First-principles data

We ran r2SCAN+rVV10 on GaMe3 adsorbed on bare tetragonal SrTiO3(001), TiO2-ended (coverage 0.83 per nm², intact) (remark: the real surface's reconstruction is left out) and found that its net Bader charge of the adsorbate is 0.00 e and its adsorbate-induced shift of the vacuum level is 0.04 eV.
We ran r²SCAN on P on Si's site near the interface of HfO2/SiO2 on Si(001) (2.1 Å beneath the top (001) surface of Si in contact with SiO2, interface 1) (remark: one site in one model; includes a wider rearrangement of the stack; the same calculation in HSE06 missed its lab check) and found that its defect level (+1/0) above E_V of silicon is 0.43 eV.
When substitutional Ga on the Zr site adjacent to a F interstitial defect (Ga_Zr–F_i) in baddeleyite (ZrO2) (charge -1, spin 1/2, about C1 symmetry, nucleus: O with 1 O at 2.07 Å and 3 Zr at 2.09 to 2.17 Å, 2.07 Å from the atom with the most spin) is calculated with r2SCAN on HSE06 geometries (remark: this charge is never the stable one; in a test radical the isotropic part was over 25% off the all-electron value), the Fermi contact hyperfine coupling a_iso of ¹⁷O is -68.6 MHz and the A_dip(¹⁷O) (A∥ = A_iso + 2A_dip) is -59.0 MHz.
When Hf_Zr in a-Cu50Zr50 (site average) is calculated with RPBE on r2SCAN geometries (remark: not checked against measurements; a learned potential made the glass; only 1 site gave a value; sites were chosen for an easy hop of the host's atom), the binding energy to a neighboring Zr vacancy (positive = attractive) is -0.06 eV and the vacancy-mediated migration barrier into an adjacent Zr vacancy is 0.41 eV.